First-principles data

## InGaZnO$_{4}$ (amorphous, low density, 4.75 g/cm³), Zn atom (bonded to 4 O; 3.44 Å from the defect) at an O vacancy (charge 0; the missing O was bonded to 3 In; nearest metals In at 1.7 Å, In at 1.9 Å, In at 2.0 Å, Zn at 3.1 Å and Zn at 3.4 Å)
DFT (r2SCAN) results
remark: such values missed their lab check; a learned potential made the glass
C_Q(⁶⁷Zn): -5.3 MHz
asymmetry parameter η of the electric field gradient tensor: 0.07